DFT results

Formula; Symmetry; System; Theory; Remark; Result; expt.
trigonal Ir2HfSc2; No. 164; +2.25% [11-20] uniaxial strain; r2SCAN meta-GGA; -; mean lateral strain ε_lat -0.788 %; -
Y6Al2C; Fm-3m; -; DFT (PBEsol); -; electron-phonon resistivity at 300 K 71.6 μΩ cm; -
cubic WSe3; No. 221; biaxial ε∥ = +2.4%, (001) plane; DFT (PBEsol); doubtful; frequency of the lowest Γ-point optical mode (negative values denote imaginary frequencies) -79.56 cm-1; -
tetragonal Al4CuRh3; No. 123; -; r2SCAN meta-GGA; -; "ρab (phonon-limited, 300 K) 6.008 μΩ cm; phonon contribution to the c-axis resistivity at room temperature 5.759 μΩ cm; electron-phonon coupling parameter 0.130; mean free path of electrons at room temperature 41.03 nm"; -
SrAuSn3; I4mm; -; SOGGA; -; E_f -0.50 eV/atom; -
Sn2HfSiO6; R3; -3% biaxial strain in the (0001) plane, other dimensions held; r2SCAN+rVV10; -; "average nearest-neighbor distance 1.875 angstrom; shortest Sn–neighbor distance in the first coordination shell 2.109 angstrom; longest Sn bond length in the first coordination shell 2.114 angstrom"; -
orthorhombic AgK3Rb2O2Te; No. 25; -; AM05; -; effective mass of electrons 0.52 m_e; -
Rb2NbSeI2Br3; Fmm2; -; HSE06 hybrid DFT; doubtful; effective mass of electrons 1.34 m_e; -
hexagonal PtYGe; No. 186; -; LDA (VWN); -; density of states within about 0.2 eV of the Fermi energy 0.526 states/eV per atom; -
shandite-type In2Ni3Se2; -; at 4 GPa; SevenNet-0 (machine-learned potential); without LO-TO splitting; top zone-centre optical mode 332 cm-1; -
rock-salt CaO; Fm-3m; -; r2SCAN meta-GGA; -; "longitudinal sound velocity vl (polycrystalline) 8.235 km s⁻¹; polycrystalline transverse sound velocity 4.959 km s⁻¹; ΘD (elastic) 679.0 K"; longitudinal speed of sound = 7.945 km/s (lime, polycrystal, 298 K, 98% dense, ultrasonic interferometry), transverse speed of sound = 4.92 km/s (rock salt, 298 K, Hill average of single-crystal constants, ultrasonic pulse), Debye temperature = 671 K (300 K, from elastic constants)
tetragonal RuCrZrTi; No. 99; -; DFT (PBEsol); -; incompressibility 166 GPa; -